First-principles data

formula  space group  case  method  remark  result  measured
FeIrGa  Pnma  -  r2SCAN+rVV10  -  volume 13 Å³/atom  -
YSiB2O5N  P-1  -  r²SCAN  -  bulk modulus 218 GPa  -
BaCr2Te4  P-1  -  r2SCAN+rVV10  -  formation energy -0.9 eV/atom  -
Co3Ni3C(0001) slab  P-31m  -  r²SCAN  -  work function 5.1 eV  -
CaTiVCoCu  Imm2  -  r²SCAN  -  largest atomic moment 1.59 μB; magnetisation 0.11 T; size of the spin polarisation at Fermi level 7 %  -
YMgPd  P-62m  -  PBEsol+DMFT at 600 K with a fixed double counting  -  magnetic ions' share of the states at the poorer edge of the gap by DMFT, taken as 0 if there is no gap or a wide band sets it 0.00 %  -
Ni3Ga3Sn4  Im-3m  -  r²SCAN  -  bulk modulus 92 GPa  -
ZrI2Br  C2/m  -  HSE  -  calculated least direct gap 1.27 eV; calculated band gap with spin-orbit coupling 1.05 eV  -
InGe3N5  P212121  -  r²SCAN  -  formation energy -0.1 eV/atom  -
PbCu2O4  I4_1/a  -  r²SCAN  -  density 8.65 g/cm³; energy above competing phases 4 meV/atom  -
DyZr3N2  P2_1/c  -  r²SCAN  4f levels left out  calculated band gap 0.0 eV  -
ThOsTa2O3  Cmme  -  r²SCAN  -  net magnetic moment 0.0 μB/atom  -
AgSbSe  Pnma  -  r2SCAN+rVV10  -  volume 29 Å³/atom  -
NbCoPd7  Imm2  -  r²SCAN  -  volume 15 Å³/atom  -
Sr8Mo8O23  I4/mmm  element: Mo  r2SCAN, with a core hole  -  mean Mo 3d5/2 binding energy with a core hole 228.89 eV; range of the Mo 3d5/2 binding energies over the sites 0.81 eV  -
Cu2CoSbO5  P2_1/c  -  r2SCAN+U+rVV10  -  density 5.98 g/cm³; energy above competing phases 72 meV/atom  -
Pd2S  I-43d  -  r2SCAN+rVV10  -  calculated band gap 0.0 eV  -
Sc3ZrN  P4/nmm  -  r²SCAN  the magnetic order is undecided  largest atomic moment 0.09 μB; magnetisation 0.05 T; size of the spin polarisation at Fermi level 9 %; lead of parallel spins over the best other order 1 meV per magnetic atom  -
Tl2NiGeO4  P-1  -  r2SCAN+U  -  density 7.57 g/cm³  -
K3Sr5Nb4V4O24  C2  double counting: fixed, bands: pbesol, kelvin: 600  PBEsol+DMFT at 600 K with a fixed double counting  -  magnetic ions' share of the states at the poorer edge of the gap by DMFT, taken as 0 if there is no gap or a wide band sets it 0.00 %  -
Sc2CrMoN5  P-1  -  r²SCAN  -  density 5.01 g/cm³; energy above competing phases 118 meV/atom; cohesive energy 5.77 eV/atom  -
magnesium selenide  I-43d  -  r²SCAN  -  calculated band gap 2.7 eV  MgSe (zinc blende, F-43m): band gap = 4.05 eV (300 K)
W3Al8  C2/m  -  r²SCAN  -  bulk modulus 164 GPa  -
MgFeGe  P4/nmm  double counting: fixed, bands: r2scan, kelvin: 600  r2SCAN+DMFT at 600 K with a fixed double counting  -  magnetic ions' share of the states at the poorer edge of the gap by DMFT, taken as 0 if there is no gap or a wide band sets it 0.00 %  -